Simulation summary

compound; symmetry; case; functional; d_max from Te to its first coordination shell [angstrom]; strain along the (010) plane normal [%]
ordered Ba0.75Sr0.25PdTe; C2; biaxially strained by +1.5% in the (010) plane; r2SCAN; 2.731; -1.108